Relaxed structures from a DFT study of In on Cd's site at the Cd core of the 30° Shockley partial in CdTe (F-43m)

They can include metastable forms and reference structures, such as a clean host or a free molecule. Learned potentials proposed many of the starting structures, and made any amorphous part.

The defect in the dipole's cell (Cd287InTe288, charge +1), relaxed in r2SCAN:
576
Lattice="24.8616 -22.7179 1.0841 23.4425 22.7179 -1.3517 0 0 18.5481" pbc="T T T"
Cd 33.172 11.879 -0.664
Te 30.517 10.888 -0.552
Cd 17.085 11.749 -0.554
Te 17.121 14.616 -0.551
Te 27.884 7.087 -0.457
Cd 22.484 7.999 -0.451
Cd 30.532 8.067 -0.527
Te 22.477 10.845 -0.491
Cd 25.152 11.8 -0.49
Te 25.173 14.639 -0.465
Cd 19.814 15.547 -0.475
Cd 27.851 15.612 -0.506
Cd 27.952 4.257 -0.36
Te 19.879 18.404 -0.392
Te 27.897 18.443 -0.421
Cd 22.579 19.365 -0.373
Te 30.876 -0.511 -0.132
Cd 17.448 0.374 -0.055
Cd 25.516 0.469 -0.138
Cd 33.48 0.51 -0.114
Te 20.358 -4.25 0.126
Cd 31.1 -3.354 0.11
Cd 23.016 -3.309 0.06
Te 36.619 -4.213 0.206
Te 17.769 -8.036 0.342
Cd 36.598 -7.107 0.324
Cd 15.046 -3.246 0.345
Cd 12.418 -7.075 0.614
Cd 39.328 -3.402 0.607
Te 9.739 -8.031 0.731
Te 12.402 -4.283 0.689
Cd 7.137 -3.282 0.848
Te 39.596 -0.507 0.913
Te 47.589 -0.504 0.856
Cd 44.95 0.457 0.93
Te 7.233 -0.451 0.964
Cd 4.6 0.498 1.087
Te 4.871 3.331 1.327
Cd 7.597 4.25 1.337
Cd 39.931 4.4 1.36
Te 7.655 7.104 1.441
Te 39.943 7.189 1.417
Cd 37.227 0.736 1.57
Te 13.118 3.175 1.617
Te 37.253 3.497 1.648
Cd 10.374 7.973 1.553
Cd 34.523 8.143 1.64
Te 34.535 10.945 1.641
Cd 13.068 11.777 1.641
Te 15.761 7.032 1.734
Cd 15.776 4.164 1.784
Te 31.898 7.113 1.784
Cd 18.439 7.971 1.82
Te 18.442 10.831 1.772
Te 26.504 10.865 1.827
Cd 21.123 11.771 1.826
Cd 29.17 11.835 1.773
Te 21.154 14.622 1.844
Te 29.182 14.662 1.805
Te 21.266 3.301 1.935
Cd 31.934 4.295 1.865
Te 23.857 7.079 1.874
Cd 26.522 8.03 1.86
Cd 23.839 15.577 1.858
Te 23.895 18.42 1.94
Cd 26.584 19.398 1.906
Cd 13.594 0.304 1.986
Te 29.314 3.291 1.962
Cd 23.928 4.24 1.968
Te 26.875 -0.491 2.19
Te 34.867 -0.511 2.208
Cd 21.508 0.474 2.173
Cd 29.519 0.466 2.172
Te 18.873 -0.486 2.258
Cd 24.4 -18.445 2.44
Te 24.383 -4.254 2.383
Te 32.493 -4.272 2.442
Cd 27.05 -3.324 2.374
Te 21.699 -19.426 2.514
Te 24.474 -15.61 2.529
Cd 27.168 -14.657 2.5
Te 27.177 -11.816 2.523
Cd 29.867 -10.889 2.54
Te 21.786 -8.022 2.542
Te 29.85 -8.039 2.495
Cd 24.459 -7.085 2.485
Cd 35.18 -3.388 2.49
Cd 19.009 -3.307 2.452
Cd 19.193 -14.595 2.639
Te 35.244 -11.873 2.621
Cd 21.835 -10.844 2.571
Cd 32.538 -7.138 2.551
Te 16.373 -4.287 2.627
Te 19.153 -11.789 2.669
Te 37.944 -8.061 2.655
Cd 16.423 -7.091 2.671
Cd 13.776 -10.852 2.846
Cd 40.641 -7.168 2.848
Te 13.76 -8.047 2.91
Te 40.697 -4.293 2.923
Cd 43.415 -3.381 3.014
Cd 11.125 -3.28 3.035
Cd 8.411 -7.074 3.059
Te 8.441 -4.259 3.148
Te 43.593 -0.526 3.229
Cd 40.987 0.502 3.248
Te 11.189 -0.478 3.329
Cd 8.58 0.531 3.264
Te 3.265 -0.478 3.399
Cd 0.622 0.476 3.453
Te 41.192 3.311 3.622
Te 8.947 3.341 3.664
Cd 38.586 8.128 3.755
Cd 11.719 4.172 3.865
Te 11.7 7.041 3.896
Te 35.905 7.213 3.934
Cd 35.846 4.422 3.983
Cd 14.397 7.946 4.048
Te 14.406 10.824 3.974
Cd 33.178 11.878 3.972
Te 17.212 3.28 4.146
Cd 30.538 8.064 4.107
Te 22.478 10.85 4.149
Te 30.523 10.886 4.083
Cd 17.089 11.756 4.086
Cd 25.154 11.803 4.148
Te 17.122 14.622 4.086
Cd 27.852 15.613 4.131
Te 33.285 3.316 4.192
Cd 19.879 4.22 4.243
Te 19.816 7.068 4.152
Te 27.887 7.087 4.178
Cd 22.49 8.005 4.19
Te 25.174 14.641 4.173
Cd 19.816 15.548 4.165
Te 19.88 18.403 4.247
Te 27.898 18.445 4.213
Te 25.306 3.299 4.296
Cd 27.954 4.257 4.274
Cd 22.578 19.366 4.266
Te 14.905 -0.506 4.496
Te 22.873 -0.479 4.501
Te 30.874 -0.512 4.505
Cd 25.519 0.471 4.496
Cd 33.479 0.512 4.517
Cd 17.525 0.47 4.58
Cd 28.408 -18.445 4.733
Te 28.421 -4.264 4.703
Cd 31.097 -3.353 4.745
Cd 23.025 -3.307 4.697
Te 25.703 -19.406 4.753
Cd 20.437 -18.426 4.85
Te 28.491 -15.602 4.816
Cd 31.195 -14.677 4.848
Cd 25.842 -10.869 4.841
Te 25.809 -8.032 4.806
Cd 28.488 -7.108 4.806
Te 20.371 -4.257 4.769
Te 36.617 -4.22 4.842
Te 20.481 -15.604 4.937
Cd 23.168 -14.64 4.853
Te 23.159 -11.811 4.884
Te 31.213 -11.823 4.861
Cd 33.915 -10.929 4.941
Te 33.913 -8.055 4.877
Cd 20.437 -7.077 4.865
Cd 15.029 -3.281 4.945
Cd 17.807 -10.847 4.998
Te 17.774 -8.038 4.984
Cd 36.595 -7.112 4.959
Te 15.128 -11.786 5.154
Cd 12.423 -7.087 5.248
Cd 39.325 -3.402 5.243
Te 12.399 -4.285 5.347
Te 9.741 -8.03 5.368
Cd 7.14 -3.287 5.477
Te 39.586 -0.514 5.548
Te 47.584 -0.505 5.495
Te 7.247 -0.454 5.588
Cd 44.945 0.461 5.557
Cd 4.612 0.499 5.723
Cd 12.497 0.298 5.83
Te 4.876 3.332 5.963
Cd 7.609 4.244 5.995
Cd 39.958 4.374 5.966
Te 39.939 7.173 6.045
Te 7.659 7.099 6.086
Cd 37.227 0.752 6.205
Te 13.034 3.165 6.184
Cd 10.383 7.952 6.236
Te 37.259 3.507 6.273
Cd 34.533 8.137 6.262
Te 34.537 10.941 6.278
Cd 13.063 11.781 6.279
Cd 15.744 4.07 6.441
Te 15.738 6.968 6.375
Te 31.902 7.115 6.421
Te 18.433 10.811 6.409
Cd 29.173 11.831 6.408
Te 29.181 14.657 6.442
Cd 31.928 4.297 6.502
Te 23.863 7.079 6.512
Cd 18.406 7.945 6.459
Cd 26.527 8.03 6.497
Te 26.506 10.863 6.464
Cd 21.113 11.761 6.465
Te 21.151 14.615 6.484
Cd 23.835 15.574 6.495
Cd 26.586 19.396 6.543
Te 21.275 3.301 6.577
Te 29.309 3.291 6.601
Cd 23.936 4.241 6.607
Te 23.896 18.418 6.578
Te 26.871 -0.491 6.827
Te 34.869 -0.509 6.841
Cd 21.519 0.472 6.807
Cd 29.514 0.466 6.808
Te 18.885 -0.477 6.89
Te 24.383 -4.254 7.023
Cd 27.05 -3.324 7.012
Cd 24.404 -18.444 7.08
Cd 27.167 -14.655 7.135
Te 29.851 -8.037 7.13
Cd 24.458 -7.086 7.122
Te 32.493 -4.27 7.077
Cd 35.18 -3.384 7.122
Cd 18.994 -3.302 7.072
Te 21.712 -19.425 7.154
Te 24.476 -15.609 7.162
Te 27.179 -11.814 7.159
Cd 29.867 -10.887 7.174
Cd 21.831 -10.846 7.206
Te 21.786 -8.024 7.183
Cd 32.538 -7.135 7.182
Cd 19.182 -14.605 7.259
Te 35.246 -11.887 7.271
Te 19.153 -11.795 7.305
Te 37.942 -8.059 7.293
Cd 16.424 -7.073 7.299
Te 16.36 -4.272 7.259
Cd 13.773 -10.841 7.485
Cd 40.64 -7.167 7.485
Te 13.761 -8.038 7.552
Te 40.696 -4.293 7.56
Cd 43.413 -3.379 7.649
Cd 8.408 -7.077 7.698
Cd 11.088 -3.223 7.665
Te 8.427 -4.264 7.786
Te 43.587 -0.523 7.861
Cd 8.646 0.424 7.903
Cd 40.98 0.503 7.868
Te 3.268 -0.478 8.03
Cd 0.624 0.476 8.085
Te 11.235 -0.493 8.157
Te 8.93 3.278 8.31
Te 41.189 3.31 8.277
Cd 38.587 8.127 8.363
Cd 11.704 4.029 8.523
Te 11.709 6.946 8.549
Cd 35.845 4.422 8.588
Te 35.907 7.213 8.57
Te 14.401 10.813 8.606
Cd 33.178 11.876 8.605
Cd 14.379 7.935 8.671
Cd 30.538 8.063 8.741
Te 30.523 10.885 8.722
Cd 17.084 11.749 8.719
Te 17.121 14.617 8.72
Te 17.2 3.229 8.79
Te 33.286 3.318 8.829
Te 19.812 7.056 8.782
Te 27.888 7.086 8.817
Cd 22.485 7.999 8.823
Te 22.477 10.845 8.784
Cd 25.152 11.8 8.783
Te 25.174 14.639 8.809
Cd 19.813 15.55 8.801
Cd 27.852 15.611 8.766
Te 25.308 3.298 8.938
Cd 19.851 4.205 8.871
Cd 27.956 4.257 8.914
Te 19.877 18.408 8.884
Te 27.898 18.443 8.852
Cd 22.577 19.367 8.901
Te 14.865 -0.557 8.963
Te 22.869 -0.479 9.143
Te 30.871 -0.514 9.14
Cd 25.517 0.469 9.136
Cd 33.474 0.512 9.139
Cd 17.448 0.375 9.219
Te 28.422 -4.266 9.34
Cd 23.016 -3.308 9.334
Te 25.704 -19.406 9.394
Cd 28.409 -18.447 9.367
Te 25.81 -8.033 9.442
Cd 28.489 -7.11 9.443
Te 20.359 -4.248 9.401
Cd 31.098 -3.355 9.381
Cd 20.434 -18.428 9.475
Te 28.488 -15.602 9.451
Cd 31.188 -14.671 9.481
Cd 23.169 -14.641 9.485
Te 23.16 -11.812 9.518
Te 31.211 -11.818 9.497
Cd 25.843 -10.87 9.478
Te 33.912 -8.043 9.512
Cd 20.432 -7.068 9.501
Te 36.617 -4.217 9.477
Te 20.482 -15.605 9.562
Cd 33.91 -10.912 9.571
Cd 17.805 -10.841 9.623
Te 17.769 -8.031 9.617
Cd 36.597 -7.109 9.597
Cd 15.046 -3.245 9.619
Te 15.129 -11.787 9.79
Cd 12.421 -7.078 9.89
Cd 39.324 -3.403 9.878
Te 9.742 -8.033 10.005
Te 12.404 -4.285 9.964
Cd 7.138 -3.283 10.121
Te 47.582 -0.501 10.131
Te 7.233 -0.451 10.238
Te 39.583 -0.508 10.184
Cd 44.942 0.462 10.182
Cd 4.6 0.498 10.361
Te 4.872 3.331 10.599
Cd 7.598 4.25 10.61
Cd 39.925 4.39 10.574
Te 7.655 7.104 10.715
Te 39.943 7.181 10.67
Cd 37.214 0.734 10.839
Cd 10.374 7.973 10.827
Te 13.118 3.175 10.891
Te 37.249 3.495 10.896
Cd 34.525 8.144 10.885
Te 34.536 10.945 10.917
Cd 13.069 11.777 10.915
Te 15.761 7.033 11.008
Te 18.442 10.832 11.045
Cd 29.17 11.835 11.042
Cd 15.776 4.165 11.057
Cd 31.934 4.297 11.141
Te 23.858 7.078 11.148
Te 31.901 7.115 11.059
Cd 18.439 7.971 11.093
Cd 26.522 8.03 11.131
Te 26.504 10.864 11.1
Cd 21.123 11.772 11.1
Te 21.154 14.624 11.119
Te 29.182 14.662 11.078
Cd 23.84 15.577 11.13
Te 21.266 3.301 11.209
Te 29.315 3.292 11.241
Cd 23.928 4.239 11.242
Te 23.896 18.421 11.212
Cd 26.585 19.398 11.178
Cd 13.595 0.305 11.261
Cd 21.509 0.474 11.447
Cd 29.517 0.466 11.443
Te 18.874 -0.486 11.532
Te 26.874 -0.491 11.464
Te 34.855 -0.514 11.472
Cd 27.05 -3.325 11.647
Cd 24.399 -18.445 11.718
Te 24.383 -4.254 11.657
Te 32.49 -4.274 11.715
Cd 19.009 -3.307 11.726
Te 21.698 -19.423 11.795
Te 24.476 -15.61 11.798
Cd 27.17 -14.657 11.773
Te 27.177 -11.816 11.798
Cd 29.867 -10.89 11.814
Cd 21.834 -10.845 11.837
Te 21.786 -8.023 11.815
Te 29.849 -8.039 11.769
Cd 24.459 -7.086 11.757
Cd 32.537 -7.139 11.824
Cd 35.176 -3.389 11.756
Cd 19.19 -14.597 11.873
Te 35.245 -11.873 11.896
Te 19.153 -11.791 11.934
Te 37.944 -8.06 11.93
Cd 16.423 -7.091 11.944
Te 16.373 -4.286 11.903
Cd 13.778 -10.853 12.124
Cd 40.643 -7.172 12.12
Te 13.761 -8.048 12.191
Te 40.699 -4.294 12.192
Cd 8.411 -7.074 12.33
Cd 43.413 -3.369 12.286
Cd 11.126 -3.28 12.308
Te 8.442 -4.259 12.421
Te 43.58 -0.505 12.498
Cd 8.581 0.532 12.537
Cd 40.958 0.469 12.519
Te 11.189 -0.477 12.603
Te 3.265 -0.477 12.672
Cd 0.622 0.477 12.723
Te 8.949 3.342 12.937
Te 41.178 3.329 12.927
Cd 38.567 8.12 12.963
Cd 11.72 4.173 13.139
Cd 35.832 4.444 13.176
Te 11.701 7.042 13.17
Te 35.894 7.225 13.207
Te 14.407 10.826 13.248
Cd 33.173 11.882 13.24
Cd 14.398 7.947 13.323
Te 17.212 3.28 13.42
Te 19.816 7.068 13.425
Cd 30.531 8.068 13.374
Te 22.478 10.85 13.422
Te 30.519 10.889 13.357
Cd 17.09 11.756 13.36
Cd 25.154 11.803 13.42
Te 17.124 14.623 13.359
Te 25.174 14.642 13.446
Cd 19.816 15.554 13.437
Cd 27.852 15.613 13.403
Te 33.295 3.318 13.474
Cd 19.878 4.221 13.517
Cd 27.951 4.257 13.548
Te 27.884 7.087 13.452
Cd 22.489 8.006 13.463
Te 19.879 18.412 13.518
Te 27.899 18.445 13.486
Cd 22.582 19.364 13.539
Te 25.304 3.297 13.572
Te 14.905 -0.506 13.771
Te 22.873 -0.481 13.776
Te 30.872 -0.51 13.78
Cd 25.519 0.47 13.771
Cd 33.477 0.509 13.777
Cd 17.525 0.47 13.854
Te 25.712 -19.406 14.025
Cd 28.416 -18.444 14.006
Te 20.37 -4.26 14.044
Te 28.421 -4.263 13.978
Cd 31.097 -3.352 14.018
Cd 23.024 -3.31 13.972
Cd 20.481 -18.402 14.131
Te 28.492 -15.601 14.09
Cd 31.196 -14.676 14.122
Cd 23.182 -14.634 14.12
Te 31.213 -11.822 14.135
Cd 25.841 -10.867 14.115
Te 25.808 -8.031 14.08
Cd 20.437 -7.081 14.138
Cd 28.487 -7.107 14.081
Te 36.609 -4.22 14.115
Te 20.483 -15.59 14.19
Te 23.155 -11.808 14.156
Cd 33.915 -10.929 14.216
Te 33.912 -8.054 14.151
Cd 36.594 -7.115 14.233
Cd 15.029 -3.281 14.22
Cd 17.811 -10.851 14.258
Te 17.773 -8.043 14.258
Te 15.134 -11.801 14.437
Cd 12.421 -7.084 14.523
Cd 39.321 -3.441 14.515
Te 9.739 -8.027 14.642
Te 12.398 -4.283 14.622
Cd 7.141 -3.286 14.75
Te 39.588 -0.531 14.828
Te 47.584 -0.504 14.768
Cd 44.945 0.451 14.828
Te 7.248 -0.454 14.862
Cd 4.613 0.499 14.996
Cd 12.497 0.299 15.103
Te 4.88 3.332 15.236
Cd 7.613 4.245 15.269
In 39.925 4.37 15.251
Te 39.932 7.167 15.316
Te 7.66 7.1 15.36
Cd 37.239 0.73 15.481
Te 13.034 3.165 15.458
Te 37.236 3.518 15.531
Cd 10.384 7.953 15.511
Cd 34.51 8.149 15.532
Te 15.738 6.969 15.649
Te 34.529 10.949 15.552
Cd 13.064 11.782 15.554
Cd 15.744 4.07 15.715
Te 31.89 7.119 15.694
Cd 18.407 7.945 15.734
Te 18.434 10.812 15.683
Te 26.503 10.864 15.738
Cd 21.113 11.762 15.738
Cd 29.169 11.834 15.682
Te 29.178 14.659 15.716
Cd 31.923 4.304 15.776
Te 23.861 7.079 15.785
Cd 26.525 8.031 15.77
Te 21.151 14.617 15.754
Cd 23.836 15.573 15.769
Cd 26.587 19.396 15.816
Te 21.273 3.299 15.851
Te 29.309 3.291 15.875
Cd 23.933 4.241 15.881
Te 23.898 18.418 15.851
Te 26.872 -0.492 16.103
Te 34.87 -0.493 16.114
Cd 21.518 0.471 16.081
Cd 29.515 0.466 16.084
Te 18.884 -0.48 16.164
Te 24.382 -4.258 16.298
Cd 18.994 -3.305 16.346
Cd 27.049 -3.326 16.287
Te 21.727 -19.432 16.426
Cd 24.425 -18.44 16.352
Te 24.475 -15.606 16.437
Cd 27.17 -14.653 16.409
Te 27.178 -11.812 16.433
Cd 29.868 -10.884 16.448
Te 29.853 -8.034 16.404
Cd 24.454 -7.091 16.396
Te 32.497 -4.262 16.351
Cd 35.186 -3.378 16.402
Cd 19.237 -14.612 16.529
Te 35.247 -11.886 16.545
Cd 21.824 -10.855 16.48
Te 21.781 -8.032 16.458
Cd 32.54 -7.129 16.456
Te 16.36 -4.276 16.533
Te 19.138 -11.809 16.578
Te 37.943 -8.057 16.568
Cd 16.423 -7.076 16.573
Cd 13.765 -10.842 16.756
Te 13.76 -8.04 16.826
Cd 40.642 -7.172 16.761
Te 40.698 -4.295 16.836
Cd 43.415 -3.378 16.924
Cd 11.085 -3.22 16.939
Cd 8.406 -7.075 16.972
Te 8.426 -4.263 17.06
Te 43.594 -0.516 17.142
Cd 40.979 0.466 17.142
Cd 8.645 0.425 17.177
Te 3.27 -0.479 17.303
Te 11.234 -0.49 17.431
Cd 0.626 0.476 17.359
Te 41.188 3.321 17.526
Te 8.93 3.279 17.585
Cd 38.563 8.125 17.698
Cd 11.704 4.029 17.798
Te 11.709 6.946 17.823
Te 35.888 7.226 17.841
Cd 35.839 4.448 17.94
Cd 14.379 7.934 17.946
Te 14.401 10.813 17.88
Te 17.2 3.228 18.064
Te 33.291 3.315 18.094
Cd 19.851 4.204 18.146
Te 19.811 7.056 18.057
Te 14.864 -0.558 18.236
Te 25.305 3.297 18.211
Te 22.869 -0.48 18.417
Cd 28.416 -18.445 18.641
Te 28.424 -4.264 18.614
Te 25.711 -19.407 18.668
Cd 20.487 -18.407 18.742
Te 28.488 -15.601 18.726
Te 25.81 -8.032 18.716
Cd 28.489 -7.109 18.718
Cd 31.188 -14.67 18.755
Cd 23.179 -14.637 18.764
Te 23.157 -11.81 18.794
Te 31.212 -11.816 18.771
Cd 25.842 -10.868 18.752
Cd 33.91 -10.91 18.845
Te 33.912 -8.04 18.786
Cd 20.432 -7.071 18.776
Te 20.481 -15.596 18.854
Cd 17.81 -10.844 18.91
Te 15.131 -11.794 19.053
